Simulation summary

W6RuCo [Pm-3] / DFT-PBEsol / Poisson's ratio (Hill average) 0.310 / longitudinal speed of sound in a polycrystal 5.320 km/s / transverse speed of sound in a polycrystal 2.794 km/s / elastic Debye temperature 378.5 K
Ru2SiP [P4/mmm] / PBEsol+DMFT / largest lasting moment of a d shell in the paramagnet 0.070 μB / largest instantaneous moment of a d shell 1.456 μB / mass enhancement of the quasiparticles 1.095
Ga2GeSe [I-42d], at 4 GPa / DFT-PBEsol / volume 22 Å³ per atom
BiIn2SbTe6 [Cm] / r²SCAN+D3(BJ) / volume 33 Å³ per atom